Calculated properties

| compound | symmetry | case | method | remark | result |
|---|---|---|---|---|---|
| amorphous HfO2 surface bearing 6.7 OH groups per nm² | - | reaction O-H* + Hf(MeCp)2Me2 → O-Hf(MeCp)Me2* + MeCpH (Hf(MeCp)2Me2 = dimethylbis(methylcyclopentadienyl)hafnium) at a full inhibitor layer of acetic acid (bound by AcOH + OH* → C2H3O2* + H2O; 6.7 per nm²), less one molecule per cell,, 1.19 nm² slab cell, gas phase at 10 Pa | transition-state theory on ωB97M-V//r²SCAN+rVV10 | not checked against measurements; a higher saddle may lie on the way; a surface atom is drawn up, over an unknown barrier; from a constrained structure, not a true saddle; one patch of a glass that a learned potential made; the true top may be higher; with estimated vibrations | log10 of the rate constant of the reaction from the adsorbed state in s⁻¹ (250 °C) -11.3 |
| amorphous In-Ga-Zn oxide (In:Ga:Zn = 3:1:2) | - | O atom (bonded to 1 In and 2 Ga; 3.50 Å from the defect) at an O vacancy (charge 0; the missing O was bonded to 2 In and 1 Ga; nearest metals In at 1.7 Å, In at 1.9 Å, Ga at 2.3 Å, In at 3.3 Å and In at 3.7 Å) | DFT (r2SCAN) | such values missed their lab check; a learned potential made the glass; it may ionize in a larger cell | quadrupole coupling C_Q of ¹⁷O 5.06 MHz; field-gradient asymmetry η 0.14 |
| Si(100)-(2×1) surface with two H per dimer (one on each atom) versus an amorphous SiO2 surface with 4.1 OH sites per nm² | - | initial uptake of bis(cyclopentadienyl)dimethylhafnium with no inhibitor, under 10 Pa of precursor | transition-state theory on HSE06-D3(BJ)//r²SCAN+rVV10 (no better than guessing on published processes) | r2SCAN+rVV10 missed its lab check on sticking probabilities; first steps on ideal surfaces, not a film's selectivity; one patch of a glass that a learned potential made; the slab has a lower form; this approach missed its lab check on selectivity | log10 of the uptake rate on H-terminated Si over that on SiO2 (150 °C) -9.8; log10 of the uptake rate on H-terminated Si over that on SiO2 (250 °C) -9.1; log10 of the uptake rate on H-terminated Si over that on SiO2 (350 °C) -8.6 |
| rutile germanium(IV) oxide | P4_2/mnm, tetragonal | diffusion of interstitial arsenic, path: the lowest for long-range travel along one line, charge +3 | DFT (PBEsol) | a rival form or path lies close; not checked against measurements | lowest principal value of the saddle's elastic dipole less the ground state's orientation average (positive if it expands the crystal) -17.3 eV; middle principal value of the saddle's elastic dipole less the ground state's orientation average (positive if it expands the crystal) -1.6 eV; highest principal value of the saddle's elastic dipole less the ground state's orientation average (positive if it expands the crystal) 12.2 eV |
| I atom transfer from adsorbed SiHI2 to the Si-terminated CoSi2(111) surface, leaving SiHI* | - | - | r²SCAN+rVV10//rev-vdW-DF2 | not checked against measurements | reaction energy (each species adsorbed separately) -0.64 eV |
| NH2/H-terminated GaN(10-10), with one NH2 per surface Ga and one H per surface N | - | reaction N-H* + N-GaMe2* → (N)2GaMe* + CH4 (later ligand exchange; following N-H* + GaMe3 → N-GaMe2* + CH4; the grafted Ga is bonded to one N and one NH2 of the surface), periodic surface cell, 0.99 nm² | r²SCAN+rVV10 | - | Bader charge of the reacting N atom at the transition state -1.27 e; Bader charge of the reacting H atom at the transition state 0.40 e; Bader charge of the reacting Ga atom at the transition state 1.53 e; Bader charge of the reacting C atom at the transition state -0.44 e |
| substitutional silver impurity on a host site 0.7 Å below the stepped (211) face of iridium | - | - | rev-vdW-DF2 | this method missed its lab check on pure metals | substitution energy (Ag taken from solid Ag, Ir returned to solid Ir) 0.22 eV; segregation energy (from the like site 4.6 Å deep, negative if this site is favored) -1.32 eV |
| h-boron nitride | P6_3/mmc, hexagonal | magnesium-for-boron substitution (Mg_B), expt. lattice, Q = -1 | DFT (r2SCAN) | such values missed their lab check | initial-state N 1s binding-energy shift from the perfect crystal (mean over 3 atoms 1.7 Å from the defect's centre) -3.26 eV; initial-state N 1s binding-energy shift from the perfect crystal (one atom 2.8 Å from the defect's centre) 0.38 eV; initial-state N 1s binding-energy shift from the perfect crystal (mean over 2 atoms 2.9 Å from the defect's centre) -1.19 eV |
| amorphous InGaZnO4 surface bearing 6.9 OH groups per nm² | - | HfCl4 adsorbed on a full inhibitor layer of aniline (bound by aniline + OH* → C6H6N* + H2O; 4.3 per nm²), less one molecule per cell,, simulation cell cross-section 1.16 nm² | transition-state theory on rev-vdW-DF2//r²SCAN+rVV10 | not checked against measurements; one patch of a glass that a learned potential made; the slab has a lower form; with estimated vibrations | Arrhenius activation energy of molecular desorption (250 °C) 1.04 eV; log10 of the rate constant of molecular desorption in s⁻¹ (150 °C) 6.6; log10 of the rate constant of molecular desorption in s⁻¹ (250 °C) 9.0; log10 of the rate constant of molecular desorption in s⁻¹ (350 °C) 10.6 |
| hydroxylated m-ZrO2(-111) (4.5 bridging OH/nm²) after adsorption of 4.5 HF/nm² | - | reaction HF(g) → HF(surface, split or whole), 1.33 nm^2 surface supercell | HSE06//r²SCAN+rVV10 | not checked against measurements; a rebuilt layer, which a real surface needn't reach | mean reaction energy (from zero up to this coverage) -1.60 eV; mean reaction energy (from 3.0 per nm² up to this coverage) -1.56 eV |
| C2H2* dissociation to 2 CH* on Rh(111) pre-covered with 15.9 Si atoms/nm² | - | cell cross-section 1.01 nm^2 | harmonic transition-state theory on RPBE//rev-vdW-DF2 | - | log10 of the forward rate constant in s⁻¹ (200 °C) 2.9; log10 of the forward rate constant in s⁻¹ (300 °C) 4.6; log10 of the forward rate constant in s⁻¹ (400 °C) 5.9; log10 of the backward rate constant in s⁻¹ (300 °C, per site at unit coverages) 0.4; log10 of the reaction probability per collision from the gas (300 °C) -0.6 |
| Si in place of one Mo atom 2.4 Å below the Si-terminated Mo3Si(110) surface | - | - | rev-vdW-DF2 | - | height of Si above the clean surface's top atoms -2.57 Å; displacement of Si from the lattice site 0.25 Å; distance from Si to the nearest Mo 2.41 Å; distance from Si to the nearest Si 2.49 Å; Bader charge of Si -0.06 e; largest displacement of a host atom 0.25 Å |
| rutile TiO2 with 1 Ge for Ti in 8 formula units | - | (101) film clamped to the lattice of RuO2, space group P-1, the ideal rutile cell's axes | r²SCAN+rVV10 | this method missed its lab check; r2SCAN+rVV10 missed a lab check of how strain shifts anatase's soft mode; undoped rutile TiO2 comes out much too soft | soft-mode frequency along a 86 cm-1; soft-mode frequency along b 86 cm-1; soft-mode frequency along c 113 cm-1; soft-mode share of the ionic permittivity along a 0.21; soft-mode share of the ionic permittivity along b 0.11; soft-mode share of the ionic permittivity along c 0.33 |
| α-aluminum(III) oxide | R-3c, rhombohedral | lithium interstitial (Li_i) | DD-RSH-CAM | a lower state may be missing; this method missed its lab check | highest stable charge 1 e; lowest stable charge 0.00 e |
| the gas-phase dissociation B(CH2Ph)Cl2 → BCl2 + CH2Ph | - | - | ωB97M-V//ωB97X-D3(BJ) | not checked against measurements | bond dissociation energy at 0 K 4.04 eV |
| the gas-phase dissociative ionization e⁻ + CH2(SiCl3)2 → SiCl3CH2SiCl2⁺ (rearranged) + Cl + 2 e⁻ | - | parent molecule: bis(trichlorosilyl)methane | CCSD(T)//ωB97X-D3(BJ) | not checked against measurements | thermochemical threshold energy at 0 K 11.48 eV |